DFT results

## Ba2 O9 Sr3 (C2/m)
r²SCAN results
crystal density: 5.17 g cm⁻³
energy relative to competing phases: 29 meV atom⁻¹
cohesion energy: 4.69 eV/atom

## Ga7 Li4 Nb5 O10 (P-6m2)
r²SCAN results
crystal density: 6.07 g cm⁻³
energy relative to competing phases: 46 meV atom⁻¹
cohesion energy: 5.22 eV/atom
density of states at the Fermi level: 0.12 per eV per atom

## Ni1 O8 Pb1 V2 (C2/m)
r2SCAN+U results
crystal density: 5.30 g cm⁻³
energy relative to competing phases: 26 meV atom⁻¹

## CuCoO2 (P63/mmc)
r²SCAN results
crystal density: 6.56 g cm⁻³
energy relative to competing phases: -57 meV atom⁻¹
cohesion energy: 4.69 eV/atom

## Be1 O6 V2 (C2/c)
r2SCAN+U results
crystal density: 2.53 g cm⁻³
energy relative to competing phases: 9 meV atom⁻¹

## Au1 Ta3 (P4/nmm)
revTPSS results
crystal density: 17.65 g cm⁻³
density of states at the Fermi level: 0.77 per eV per atom

## K15BaO(CN2)7(OH) (Cm)
r2SCAN+rVV10 results
crystal density: 2.46 g cm⁻³
energy relative to competing phases: 23 meV atom⁻¹
cohesion energy: 4.41 eV/atom

## RaB2O4 (Pbcn)
r2SCAN+rVV10 results
crystal density: 5.00 g cm⁻³
energy relative to competing phases: 25 meV atom⁻¹
cohesion energy: 6.53 eV/atom